Simulation summary

| Crystal | Symmetry | Case | Method | Result | measured |
|---|---|---|---|---|---|
| WK3OHS4 | #31 | - | r2SCAN+rVV10 | atomic volume 24 Å³ per atom | - |
| B3 aluminium phosphide | - | - | HSE | calculated E_g (direct) 4.20 eV | smallest direct gap = 3.62 eV |
| MnMgCl4 | #43 | - | r2SCAN+U | net magnetization 0.0 Bohr magnetons per atom | - |
| molybdenum(IV) sulfide (MoS2) | #157 | - | GGA-PBE | formation energy from the elements -0.7 eV atom⁻¹ | MoS2 (molybdenite, P63/mmc): formation enthalpy = -271.8 kJ/mol (298.15 K) |
| copper silver sulfide (AgCuS) | #198 | - | r²SCAN | mass per unit volume 6.71 g cm⁻³; decomposition energy (negative if stable) 60 meV atom⁻¹; atomisation energy per atom 3.37 eV atom⁻¹; total DOS at the Fermi energy 0.02 per eV per atom | AgCuS (stromeyerite, Cmcm): density = 6.194 g/cm³ (X-ray density) |
| Mn4RuPd3 | I4/mmm | double counting: fixed, kelvin: 600 | PBEsol+DMFT at 600 K with a fixed double counting, paramagnetic | E_g (DMFT, paramagnetic) 0.0 eV; largest long-lived local moment of the paramagnet along a single axis from dynamical mean-field theory 3.8 μ_B; largest unscreened (instantaneous) local moment along one axis within DMFT 3.94 μ_B | - |
| spinel V2AlO4 | #227 | - | GGA-PBE | formation energy from the elements -2.4 eV atom⁻¹ | - |
| In2Lu4O9 | #12 | - | HSE | calculated E_g (direct) 3.88 eV; mass per unit volume 9.30 g cm⁻³ | - |
| VCr2F6 | #5 | - | r2SCAN+U | formation energy from the elements -2.7 eV atom⁻¹ | - |
| Fr2ThBr6 | Fm-3m | - | HSE | calculated E_g (direct) 5.30 eV | - |
| ErRbS2 | #166 | - | r2SCAN+rVV10 | formation energy from the elements -2.2 eV atom⁻¹ | - |
| CuBaAs | #187 | - | r²SCAN | mass per unit volume 6.09 g cm⁻³; decomposition energy (negative if stable) -37 meV atom⁻¹; atomisation energy per atom 3.84 eV atom⁻¹; total DOS at the Fermi energy 0.05 per eV per atom | - |
| YCsS2 | #160 | - | HSE | formation energy from the elements -2.0 eV atom⁻¹ | - |
| Sc3FeO6 | #8 | - | r²SCAN | mass per unit volume 3.88 g cm⁻³; decomposition energy (negative if stable) 91 meV atom⁻¹; atomisation energy per atom 6.60 eV atom⁻¹ | - |
| chalcopyrite cadmium silicon diphosphide | - | - | HSE06, on r2SCAN's cells | HSE06 hydrostatic gap deformation potential ∂E_g/∂ln V 2.40 eV; HSE06 gap pressure coefficient ∂E_g/∂p -28.9 meV per GPa | - |
| Ga2Os | #70 | - | GGA-PBE | net magnetization 0.0 Bohr magnetons per atom | - |
| Li4PdN2 | Immm | - | r²SCAN | mass per unit volume 2.98 g cm⁻³; atomisation energy per atom 3.13 eV atom⁻¹ | - |
| Ce2SbN2 | #139 | - | r²SCAN | formation energy from the elements -1.5 eV atom⁻¹ | - |
| RbEuC2O6 | #148 | - | r²SCAN | atomic volume 15 Å³ per atom | - |
| HfV2N | P4/nmm | - | r²SCAN | atomic volume 13 Å³ per atom | - |
| Li4SeS2 | #8 | - | r²SCAN | mass per unit volume 2.25 g cm⁻³; atomisation energy per atom 3.28 eV atom⁻¹ | - |
| AlCoNi2Se4 | #1 | - | r²SCAN | decomposition energy (negative if stable) 66 meV atom⁻¹; total DOS at the Fermi energy 0.20 per eV per atom | - |
| Mn11Co4O24 | #8 | - | r2SCAN+U | calculated band gap 0.9 eV | - |
| lithium aluminum nitride (Li3AlN2) | #122 | - | r²SCAN | modulus of rigidity 103.2 GPa; Young's modulus E 237 GPa | - |